At the r2SCAN+rVV10 with independent particles and G0W0's gap, at long wavelengths level, CsGaSb4 in Pnma (gap: G0W0, wavelength: 589, thickness: 30) shows a zero-frequency IPA refractive index n(0) of 3.25 and a Δn(ω→0) in the IPA of 0.284.